When the (100) facet of In$_{4}$AlSb$_{5}$ (I$\bar{4}$m2) (6.9 Å thin film) is calculated with BEEF-vdW, the ionization potential (IP) is 4.84 eV.